HSE06+D3(BJ) gives gray As (R-3m) (at 2 GPa) a calculated band gap of 0.00 eV. As measured, As (grey amorphous) at ambient pressure has a band gap of 1.2 eV (300 K).
HSE06 predicts that BeCd2Mg3Se6 (P3m1) has a calculated band gap of 2.30 eV.
HSE06 gives Hf2RuAl3 (P63/mmc) (+3.6% uniaxial strain along [11-20], other dimensions held) a calculated band gap of 0.00 eV.
HISS predicts that Ni6Rh3V2Ta (C2/m) (+1.5% biaxial strain in the (100) plane) has a calculated band gap of 0.00 eV.
PBEsol+D3(BJ) gives BiSb3S2Se2Te2 (Pm) (-1.2% uniaxial strain along [100]) a calculated band gap of 0.21 eV.
PBEsol predicts that Ni7GeSi6 (P4/mmm) has a calculated band gap of 0.00 eV.
HSE12s predicts that Ga5Ir2 (C2/c) has a calculated band gap of 0.00 eV.
HSE06 predicts that TaLuSe4 (P2/c) has a calculated band gap of 1.16 eV.